First-principles data

cubic Ir4Zr3HfAs4 (P-43m, #215) by GGA-PBEsol → ΔH_f -0.90 eV/atom
CsKS (R-3m) by r²SCAN (remark: doubtful) → directionally averaged hole effective mass (harmonic mean) 3.356 m₀
rhombohedral trinickel carbide by r²SCAN (remark: without LO-TO splitting) → maximum zone-center phonon frequency (no LO-TO splitting) 686 cm^-1
β-iron monoboride (Pnma, #62) by GGA-PBEsol (remark: without LO-TO splitting) → maximum zone-center phonon frequency (no LO-TO splitting) 783 cm^-1
hexagonal CuPtW (P-6m2, #187) by HSE → calculated energy gap 0.00 eV
cubic CdPt4Ba (F-43m, #216) by r2SCAN-L → DOS within ~0.2 eV of E_F 0.731 states/eV per atom
CoTeI (Pmmn), at 1 GPa by PBEsol+DMFT → largest screened d-shell local moment in the paramagnetic phase 0.194 μ_B, instantaneous d-shell moment (maximum over sites) 1.350 μ_B, quasi-particle mass in units of the bare band mass 1.524
tetragonal AuAg2MnS4 (I-42m, #121), +1% biaxial strain in the (001) plane by r2SCAN+rVV10 → DOS within ~0.2 eV of E_F 0.469 states/eV per atom, DOS spin polarization near E_F 50.17 %, maximum site-projected spin moment 2.999 μ_B, ΔE vs. the undeformed cell 0.269 meV per atom, half-trace of the in-plane stress tensor (compression negative) 0.218 GPa